DFT results

We ran hybrid DFT (HSE06) on Ca₂ZnWO₆ (I4/m) (in the Sr₂ZnWO₆ lattice) and found that its calculated E_gap is 4.51 eV.

We ran DD-RSH-CAM on C₁₆H₁₅ (P1̄) (P = 1.5 GPa) and found that its calculated E_gap is 2.32 eV.

We ran SCAN on MgLaNi2Sb2 (P-3m1) (on the lattice of MgLaNi2As2) and found that its calculated E_gap is 0.00 eV.

When Cs₃OsS₄ (I4/mmm) is calculated with DFT (r2SCAN), the calculated E_gap is 0.00 eV.

When GdO₂ (C2/m) is calculated with PBEsol+U, the calculated E_gap is 3.33 eV.

We ran hybrid DFT (HSE06) on PtSeTe (P3m1) and found that its calculated E_gap is 0.00 eV.

We ran hybrid DFT (HSE06) on Pb₂ZnOsO₆ (I4/m) and found that its calculated E_gap is 0.00 eV.

When RbRhS2 (R3m) (on the lattice of CsRhS2) is calculated with hybrid DFT (HSE06), the calculated E_gap is 2.17 eV.

When CoNiSi₄ (Pmmn) (+3% (100) biaxial strain, out-of-plane dimension fixed) is calculated with LAK, the calculated E_gap is 0.00 eV.

We ran HSEsol on BaSrY₂O₅ (P1̄) and found that its calculated E_gap is 4.47 eV.

We ran HLE17 on Ba₂SnTiO₆ (Fm3̄m) (under uniaxial strain of -3% in the [110] direction) and found that its calculated E_gap is 2.93 eV.

We ran DFT (PBEsol) on FeSn₂ (Fddd) (magnetic moments reversed on every other (010) plane) and found that its calculated E_gap is 0.00 eV.

When SrHgS2O8 (R-3) is calculated with DD-r2SCANH, the calculated E_gap is 6.27 eV.

We ran TM on Li₂SnTe₃ (Imm2) and found that its calculated E_gap is 0.62 eV.

When a sheet of PuCl₃ is calculated with hybrid DFT (HSE06) (remark: doubtful), the calculated E_gap is 2.83 eV.

We ran HSE06+D3 on ordered Ga₀.₇₅Al₀.₂₅Se₀.₇₅S₀.₂₅ (P3m1) (+1.5% (0001) biaxial strain, out-of-plane dimension fixed) and found that its calculated E_gap is 1.89 eV.